Calculated properties

Formula & Case & Theory & Remark & Result \\
\hline
amorphous In-Ga-Zn-O (In:Ga:Zn = 2:3:1) & 12 Zn atoms, non-defective cell, melt-quench realization 7 & HSE06 on r²SCAN geometries & such values missed their lab check; a learned potential made the glass & mean size of the quadrupole coupling C_Q of ⁶⁷Zn (over all) 19.7 MHz; mean size of the quadrupole coupling C_Q of ⁶⁷Zn (over the 7 bonded to 4 O) 18.6 MHz; mean size of the quadrupole coupling C_Q of ⁶⁷Zn (over the 5 bonded to 5 O) 21.3 MHz \\
amorphous In-Ga-Zn-O (In:Ga:Zn = 2:1:1) & 18 Zn atoms, non-defective cell, melt-quench realization 8 & HSE06 on r²SCAN geometries & such values missed their lab check; a learned potential made the glass & mean size of the quadrupole coupling C_Q of ⁶⁷Zn (over all) 22.8 MHz; mean size of the quadrupole coupling C_Q of ⁶⁷Zn (over the 14 bonded to 4 O) 23.0 MHz; mean size of the quadrupole coupling C_Q of ⁶⁷Zn (over the 3 bonded to 5 O) 26.4 MHz \\